Computed values

A neutral vacancy on the tellurium sublattice (next to 3 Hg and 1 Zn) in ZnHgSeTe [Pm] (24-atom cell, chemical potentials of the pure elements) was studied in r²SCAN+D3(BJ) (remark: doubtful: it includes the strain energy of another functional's geometry), where its defect formation energy equals 1.57 eV. Ba substituting for Cs in CsRb3K2As2 [P3m1] (1 in 4) was studied in PET-OMat-S (machine-learned potential), where its substitution energy equals -0.62 eV. Co5Ir3 [I-4m2] was studied in DFT-PBEsol, where its density of states within about 0.4 eV of the Fermi level equals 1.445 states/eV per atom, its spin polarisation near the Fermi level equals -8.53 % and its largest spin moment on one atom equals 1.330 μB. A sulfur-on-oxygen substitution (4-fold site) in Ni2La3O6 [I4/mmm] (1 of 18 replaced) was studied in r²SCAN+rVV10 (remark: doubtful: it includes the strain energy of another functional's geometry), where its substitution energy equals 3.95 eV.